Simulation summary

Crystal; Symmetry; Functional; Elastic constant C44 [GPa]; Poisson's ratio (Hill average); Longitudinal speed of sound in a polycrystal [km/s]; Transverse speed of sound in a polycrystal [km/s]; Elastic Debye temperature [K]
WPd8; I4/mmm; EAM (force field); 60.53; 0.391; 4.171; 1.762; 239.5